When a Ge dangling-bond defect (three Si nearest neighbors) near the interface of SiO2 with (001)-oriented relaxed Si0.75Ge0.25 (0.5 Å into the Si0.75Ge0.25 from interface 2, total charge 0, reaction: Ge• + H2O → Ge-OH + H) is calculated with HSE06 + transition-state theory with a kT/h prefactor (remark: one path at one site in one model; the released atom ends up bonded, not free; an end point may not be fully relaxed; not checked against measurements), the log10 of the zero-point-corrected reverse rate per second (at 125 °C) is 5.2 and the log10 of the zero-point-corrected reverse rate per second (at 400 °C) is 8.6. We ran r2SCAN on interstitial He in W [Pm-3n] (another low site, He next to 4 W, 1.79 Å from the nearest ideal W site) and found that its vibrational energy ħω of He in the fixed host (lowest of three modes) is 56 meV, its vibrational energy ħω of He in the fixed host (middle of three modes) is 56 meV and its vibrational energy ħω of He in the fixed host (highest of three modes) is 68 meV. When the homogeneous gas reaction of Mo(CH2CHCHCH2)2 with N2O yielding MoO(CH2CHCHCH2)2 and N2 by transfer of an oxygen atom is calculated with ωB97M-V//ωB97X-D3(BJ), the Eckart tunneling factor at the highest transition state (100 °C, triplet path) is 1, the Eckart tunneling factor at the highest transition state (200 °C, triplet path) is 1, the Eckart tunneling factor at the highest transition state (300 °C, triplet path) is 1 and the Eckart tunneling factor at the highest transition state (400 °C, triplet path) is 1. We ran r2SCAN+rVV10 on the etch step (*O)SiF3 + HF(g) → *OH + SiF4(g) (HF breaking the last Si-O back bond; once the site has reacted with 2 HF) on amorphous SiO2 with a surface concentration of 1.4 free –OH sites/nm² (Si site with initial Si-F bond lengths of 1.56, 1.57 and 1.58 Å and Si-O of 1.59 Å, cleavage of the 1.59 Å bond, 1.45 nm² surface cell) (remark: one patch of a glass that a learned potential made; one site of one small amorphous model; the surface is metastable, as it has a lower form) and found that its highest occupied level of the slab (after the step, with any gaseous product gone, relative to vacuum) is -7.47 eV, its lowest unoccupied level of the slab (after the step, with any gaseous product gone, relative to vacuum) is -1.81 eV and its change in the cell's outward dipole (after the step, with any gaseous product gone, from the surface before the step) is 0.40 e Å. We ran HSE06 on a defect pair of a C dopant on a N site and a Mg dopant on an Al site (CN–MgAl) in 2H-aluminum nitride (charge -1, spin 1/2, about C3v symmetry, nucleus: Mg with 3 N at 2.01 to 2.02 Å and 1 C at 2.16 Å, part of the defect, 2.16 Å from the atom with the most spin) (remark: the isotropic part lacks core polarization) and found that its principal ²⁵Mg hyperfine value (smallest in size) is -10.0 MHz, its principal ²⁵Mg hyperfine value (middle in size) is -10.0 MHz and its principal ²⁵Mg hyperfine value (largest in size) is -21.2 MHz. When the reaction I* + H* → HI(g) (recombinative desorption) at facing atoms of two dimer rows (Si-I and Si-H) on otherwise clean silicon (001)-(2×1) surface (in-plane supercell area 2.36 nm²) is calculated with rev-vdW-DF2//r2SCAN+rVV10 (remark: r2SCAN+rVV10 missed its lab check on barriers; a spin crossing wasn't calculated; a state with two lone dangling bonds may have a lower, spin-polarized form; no saddle was found), the activation barrier is 2.38 eV. When Hf0.75Zr0.25O2 + 12.5 at.% Y (cation basis), orthorhombic Pbca, antipolar, with 3.12% of O sites empty to balance the dopant charge (fully relaxed Hf21Zr7Y4O62 supercell, one special quasi-random structure) is calculated with HSE06 on r2SCAN+rVV10 geometries (remark: not checked against measurements), the energy relative to the polar Pca21 phase is 0.2 meV per formula unit. We ran r2SCAN on the C_N substitutional defect at the Σ5 (210)[001] STGB in B1-type TiN (one impurity atom per 0.80 nm²) (remark: not checked against measurements) and found that its Rice-Wang change in the work of separation per solute atom (negative if embrittling) (solute at its most stable site on either fracture surface) is -0.09 eV, its change in the work of separation per area (solute at its most stable site on either fracture surface) is -0.02 J/m² and its free-surface segregation energy from a substitutional site in bulk TiN (negative if bound) (solute at its most stable site on either fracture surface) is -0.16 eV. We ran PBEsol on the band of the wag of CH2 bonded to two C (one mode per cell) at the reacting site after the step O-H* + Si(nPr)Cl3 → O-Si(nPr)Cl2* + HCl on hydroxylated monoclinic HfO2(-111), with 2.3 terminal OH and 2.3 bridging OH per nm² (1.3 nm² cell) (remark: not checked against measurements; the product may have lower forms) and found that its infrared intensity (per cell, field normal to the surface) is 1.4 km/mol. We ran HSE06 on r2SCAN geometries on Hf-substituted rutile GeO2 (P42/mnm) ([Hf] = 2.2×10²¹ cm⁻³, 6.25% of Ge sites) (periodic charge-neutral doping, pristine r2SCAN lattice constants, SOC not included) (remark: this method missed its lab check) and found that its calculated change in the band gap on doping (between the host-like band edges) is 0.312 eV. When a Cl dopant on an O site (ClO) in monoclinic zirconia [P21/c] (charge +1, at a 3-fold site of O, C1 symmetry, atom: the defect's Cl, with 3 Zr and 9 O as neighbours) is calculated with RPBE at r2SCAN's lattice, the single-atom (Einstein) wavenumber (stiffest axis, with all other atoms held) is 426 cm-1. We ran PBEsol on rescaled r2SCAN geometries on O trapped at a vacancy of Si in NbSi2 [P6222] (O next to 1 Si) (remark: not checked against measurements) and found that its binding energy of interstitial O to the vacancy (positive if they attract, without zero-point energy) is 1.71 eV and its binding energy of interstitial O to the vacancy (positive if they attract, with zero-point energy from r2SCAN) is 1.72 eV. When the etch step (*N)2(*NH)SiCl + Cl2(g) → (*N)(*NH)SiCl2 + *NCl (Cl2 breaking the Si-N back bond (to *N)) on β-Si3N4(0001) with a mixed termination of 6.0 NH2 nm⁻² and 6.0 NH nm⁻² (A_cell = 1.50 nm²) is calculated with r2SCAN+rVV10 (remark: this method missed its lab check on barriers; a lower path may exist), the activation barrier (from the adsorbed state) is 3.76 eV, the transition-state energy (relative to the separated reactants) is 3.01 eV, the reverse barrier (from an intermediate) is 0.65 eV and the overall barrier (largest rise from any state to a later one) is 3.76 eV. We ran r2SCAN ΔSCF on r2SCAN+rVV10 geometries on a C atom (bonded to N and 3 C; one of 2 alike) of intact adsorbed SiH2(NHtBu)2 on 1 ML H(fcc)/Ru(0001) (θ = 0.63 nm⁻²) (remark: not checked against measurements; at best metastable, as a reacted form is lower) and found that its initial-state part of the C 1s shift (relative to C bonded to N and 3 C in gaseous SiH2(NHtBu)2, after adding the adsorbate-free surface's work function) is 1.01 eV. When a Ga atom (bonded to 4 O; 3.96 Å from the defect) at interstitial H (charge -1; as H on metal; nearest metals Zn at 1.6 Å, Zn at 2.0 Å, Zn at 3.2 Å, Ga at 3.2 Å and Zn at 3.5 Å) in a-GaZnO (Ga:Zn = 1:1) is calculated with r2SCAN (remark: not checked against measurements; a learned potential made the glass; usually not the lowest form at this charge; without the cell's charged background, about 0.2 eV higher per unit of positive charge; with the core hole its sign may differ), the initial-state Ga 1s binding-energy shift (relative to its element's mean in the defect-free film) is -0.12 eV and the initial-state Ga 1s binding-energy shift (relative to the same atom without the defect) is -0.01 eV. We ran r2SCAN on interstitial H at the core of the pure-edge Lomer dislocation with P core atoms in gallium phosphide (GaP) [F-43m] (Burgers vector 1/2⟨110⟩, line along ⟨110⟩, glide plane (001), core structure: 5/7 ring, one defect per 15.4 Å of line) (remark: not checked against measurements; includes the potential of a charged line, which depends on the cell; the crystal between the cell's cores is strongly sheared) and found that its transition level above the bulk valence band (+1/-1, at the core) is 0.51 eV.